Simulation summary

Calculations on MgZn2SeTe2 [I-4m2, tetragonal] with PET-OMAD-S (machine-learned potential) yield a highest zone-centre vibration of the computed cell of 291.9 cm⁻¹.
Calculations on BaPd2Zn2 [Fmmm] with MACE-MPA-0 (machine-learned potential) yield a highest zone-centre vibration of the computed cell of 154.9 cm⁻¹.
With HSE06, we obtain for the calcium lead fluoride CaPbF4 [P4/mmm, tetragonal] a highest zone-centre vibration of the computed cell of 369.3 cm⁻¹ and an energy of mixing from CaF2 and PbF2 in the Fm-3m structure of 21.71 meV/atom.
With SevenNet-l3i5+D3(BJ) (machine-learned potential), we obtain for BaSrLuBiO6 [F-43m, cubic] a highest zone-centre vibration of the computed cell of 732.9 cm⁻¹.
Calculations on NbVCl6 [I4/mmm] with r2SCAN (remark: not the ground state) yield a highest zone-centre vibration of the computed cell of 393.1 cm⁻¹ and a largest spin moment on one atom of 2.431 μB.
With PBEsol, we obtain for the copper tantalum oxide CuTaO3 [C2/m, monoclinic] a highest zone-centre vibration of the computed cell of 909.0 cm⁻¹.
Calculations on BaZnCdO3 [Imm2] with r2SCAN yield a highest zone-centre vibration of the computed cell of 550.7 cm⁻¹ and an energy of mixing from BaZn2O3 and BaCd2O3 in the Immm structure of 24.89 meV/atom.
Calculations on Rb2SnBrCl3I2 [Fmm2] with SevenNet-0 (machine-learned potential) yield a highest zone-centre vibration of the computed cell of 263.3 cm⁻¹.
With HSE06+D3(BJ), we obtain for AlGaO3 [Cmc21] a highest zone-centre vibration of the computed cell of 823.0 cm⁻¹.
With PBEsol, we obtain for zinc blende Sn0.5Si0.5 a highest zone-centre vibration of the computed cell of 343.4 cm⁻¹ and an energy of mixing from Si and Sn in the Fd-3m structure of 141.1 meV/atom.
With HSE06, we obtain for the cesium potassium palladium bromide CsKPdBr4 [I-4m2, tetragonal] a highest zone-centre vibration of the computed cell of 248.1 cm⁻¹ and an energy of mixing from Cs2PdBr4 and K2PdBr4 in the I4/mmm structure of 14.80 meV/atom.
With r2SCAN, we obtain for the In-Pd compound InPd [Pm-3m, cubic] a highest zone-centre vibration of the computed cell of 169.9 cm⁻¹.